Computed values

PBEsol predicts that CdMg3Se4 (No. 8) has a bulk modulus of 49 GPa.
PBEsol predicts that CrAg3Se4 (P-43m) has an energy of formation of -0.10 eV/atom.
LDA predicts that rock-salt scandium phosphide (No. 225) has a density of states within about 0.4 eV of the Fermi level of 0.146 states/eV per atom, a shear modulus (Hill average) of 69.02 GPa, a Young's modulus (Hill average) of 171.3 GPa, an elastic constant C11 of 254.6 GPa, an elastic constant C12 of 38.23 GPa and an elastic constant C44 of 50.68 GPa.
TM predicts that RuHfTi4 (No. 123) has a density of states within about 0.2 eV of the Fermi level of 1.194 states/eV per atom.